transition-state theory on r2SCAN+rVV10 predicts that the reaction O-H* + RuO4 → O-RuO3(OH)* on alpha-cristobalite SiO$_{2}$(101) with 4.9 surface hydroxyls per nm² present as single silanols (in-plane cell area 1.63 nm², pressure of the gas 10 Pa) (remark: this method missed its lab check on sticking probabilities; the product can fall back, so it assumes a further step that takes 1 s) has a log10 of the net rate per site in s⁻¹, ignoring competing reactions (150 °C) of -19.3, a log10 of the net rate per site in s⁻¹, ignoring competing reactions (250 °C) of -18.0, a log10 of the net rate per site in s⁻¹, ignoring competing reactions (350 °C) of -17.1 and a log10 of the net rate per site in s⁻¹, ignoring competing reactions (450 °C) of -16.4.